Mo2NbTiO6 [R3, #146], under 10 GPa by MS0 → electronic density of states near the Fermi level (within about 0.2 eV) 0.253 states/eV per atom, spin polarization P close to the Fermi level -63.32 %, largest local spin magnetic moment μ_spin 1.705 μB
Pd3TeSSe4 [P3m1, #156] by r²SCAN-L → electronic density of states near the Fermi level (within about 0.2 eV) 0.434 states/eV per atom
Pb2Rh3Ba [P6/mmm, #191], fixed BaRh3Sn2 cell by GGA-PBEsol → electronic density of states near the Fermi level (within about 0.2 eV) 0.366 states/eV per atom
NiV [P4/mmm, #123], +0.5% strain applied along the [001] axis by TM → electronic density of states near the Fermi level (within about 0.2 eV) 0.908 states/eV per atom, mean Fermi speed 3.638 10⁵ m/s, strain energy per atom 0.172 meV per atom, axial stress under uniaxial loading (tensile positive) 1.285 GPa